gaseous PO(OH)⁺, doublet, cation of: hydroxooxophosphorus
functional: ωB97X-D3(BJ)
shortest P-O distance (center to ligand): 1.451 Å
longest P-O distance (center to ligand): 1.540 Å
O-P-O angle: 121 degrees

gaseous P(OEt)3, name: triethoxyphosphine
functional: ωB97X-D3(BJ)
shortest P-O distance (center to ligand): 1.611 Å
longest P-O distance (center to ligand): 1.643 Å
smallest O-P-O angle: 97 degrees
largest O-P-O angle: 104 degrees